Calculated properties

We ran r²SCAN on r²SCAN+rVV10 geometries on intact adsorbed Zr(NMe2)4 on Mo(110), with half a layer of O in threefold hollows (2×1) (coverage 0.89 per nm²) (remark: partly dissociated, with a bond stretched by over 18%) and found that its work function with the adsorbate present is 3.57 eV.
We ran r²SCAN on r²SCAN+rVV10 geometries on reacted (benzene)(1,3-cyclohexadiene)ruthenium (split into C12H13Ru (on Ru) and H (on Ru)) on bare Ru(0001) (coverage 0.99 per nm²) (remark: other products may be lower) and found that its work function with the adsorbate present is 3.46 eV.